| Compound | Symmetry | Case | Theory | Remark | DOS within ~0.2 eV of E_F [states/eV per atom] |
|---|---|---|---|---|---|
| Ni2Al2Se5 | P-3m1 | 2D sheet, 2L | r²SCAN+rVV10 | not the ground state; doubtful | 0.382 |
| (101)-oriented Au2In surface | I4/mcm | 9.1 Å slab | DFT-r2SCAN | - | 0.329 |